Relaxed structures from a DFT study of the aqueous cleavage of the Si-N bond of SiF2-NH in the ring SiF2NH(SiH2NH) (a cluster model of silicon nitride) by water; 3 further explicit waters

They can include metastable forms and fragments. Learned potentials proposed many of the starting structures.

The reactants' complex (2 F, 12 H, 2 N, 4 O and 2 Si atoms, singlet), relaxed in B3LYP-D4 in a continuum of water:
22
pbc="F F F"
F -1.943 -1.063 1.296
Si -1.68 0.348 0.573
F -0.935 1.144 1.758
N -0.924 0.306 -0.938
Si -2.273 1.1 -1.719
N -3.013 1.122 -0.129
O 2.502 1.118 -0.063
O 1.167 -2.396 1.001
O 1.688 -1.157 -1.38
O 1.783 -0.062 2.324
H -0.071 -0.127 -1.289
H -2.982 0.283 -2.73
H -1.98 2.436 -2.285
H -3.874 1.524 0.225
H 1.872 1.815 -0.301
H 2.248 0.345 -0.624
H 0.222 -2.583 1.108
H 1.336 -1.595 1.558
H 2.322 -1.649 -1.923
H 1.517 -1.718 -0.581
H 2.054 0.435 1.512
H 0.963 0.374 2.607

The products' complex (2 F, 12 H, 2 N, 4 O and 2 Si atoms, singlet), relaxed in B3LYP-D4 in a continuum of water:
22
pbc="F F F"
F -1.934 0.668 -0.474
Si -1.414 -0.994 -0.795
F -0.882 -2.575 -1.103
N -0.749 -1.02 0.82
Si -0.766 0.251 1.938
N 0.151 1.688 1.232
O 2.676 0.851 0.409
O -2.994 -1.446 -1.109
O 2.213 -0.831 -1.687
O -0.466 -0.435 -2.079
H 2.687 -0.583 -2.495
H 0.022 -0.102 3.136
H -2.073 0.822 2.305
H 0.247 2.476 1.887
H 2.546 0.228 -0.353
H -0.333 2.046 0.398
H 1.124 1.407 0.929
H -3.628 -0.721 -1.014
H 1.254 -0.711 -1.899
H -0.235 -1.858 1.088
H 3.109 0.323 1.096
H -0.555 0.517 -2.231

An intermediate (2 F, 12 H, 2 N, 4 O and 2 Si atoms, singlet), relaxed in B3LYP-D4 in a continuum of water:
22
pbc="F F F"
F -2.311 -0.087 1.26
Si -0.758 0.433 1.048
F -0.387 0.01 2.654
N -0.226 2.074 1.258
Si -0.648 2.639 -0.314
N -1.015 0.985 -0.695
O 0.54 0.303 -2.883
O 0.551 -2.058 -1.659
O 0.222 -0.942 0.584
O 1.13 -2.676 2.277
H 0.18 2.507 2.08
H -1.793 3.586 -0.39
H 0.469 3.237 -1.093
H -1.873 0.722 -1.181
H 1.402 0.744 -2.84
H 0.043 0.602 -2.06
H -0.222 -2.571 -1.941
H 0.598 -1.275 -2.273
H 0.302 -1.365 -0.361
H 0.581 -1.589 1.282
H 2.037 -2.948 2.064
H 1.179 -2.331 3.184

An intermediate (2 F, 12 H, 2 N, 4 O and 2 Si atoms, singlet), relaxed in B3LYP-D4 in a continuum of water:
22
pbc="F F F"
F -2.841 -0.844 -1.065
Si -1.367 -0.119 -1.278
F -1.802 0.686 -2.625
N -0.418 -1.548 -1.418
Si 1.202 -1.047 -1.668
N 0.669 0.642 -1.701
O 0.804 2.042 0.938
O 1.379 -0.164 2.433
O -1.44 0.789 0.092
O -1.277 -0.897 2.315
H -0.804 -2.484 -1.319
H 1.818 -1.476 -2.942
H 2.133 -1.292 -0.544
H 0.72 1.123 -2.602
H 1.05 1.274 -0.987
H 0.712 2.83 1.495
H 1.098 1.312 1.542
H 1.87 -0.787 1.874
H -1.492 -0.276 1.584
H -0.661 1.341 0.359
H 0.452 -0.509 2.448
H -1.806 -0.596 3.07

An intermediate (2 F, 12 H, 2 N, 4 O and 2 Si atoms, singlet), relaxed in B3LYP-D4 in a continuum of water:
22
pbc="F F F"
F -3.039 0.974 -0.756
Si -1.422 0.874 -0.917
F -1.41 1.235 -2.531
N -1.403 0.632 1.306
Si -0.348 2.05 1.342
N -0.452 2.181 -0.365
O -0.874 -0.665 -1.089
O 2.522 -1.644 0.405
O 1.705 -0.939 -2.126
O -0.081 -2.042 1.094
H -1.008 -0.26 1.623
H -0.936 3.173 2.105
H 0.991 1.718 1.878
H -0.033 2.864 -0.993
H -0.677 -1.209 -0.283
H 0.762 -0.808 -1.873
H 2.341 -1.395 -0.536
H 3.1 -2.42 0.356
H 2.011 -0.065 -2.411
H -2.332 0.732 1.721
H 0.895 -2.004 0.92
H -0.309 -2.983 1.129

A reactant or product on its own (2 F, 6 H, 2 N, 1 O and 2 Si atoms, singlet), relaxed in B3LYP-D4 in a continuum of water:
13
pbc="F F F"
N 1.552 0.624 -0.478
Si -0.065 1.125 -0.875
N -1.124 0.24 0.193
Si -0.842 -1.26 0.908
O 0.682 -1.738 0.673
F -1.198 -1.233 2.475
F -1.828 -2.417 0.384
H 2.015 1.099 0.301
H 2.211 0.556 -1.256
H -0.355 2.562 -0.665
H -0.259 0.772 -2.3
H -2.024 0.686 0.387
H 1.237 -1.015 0.253
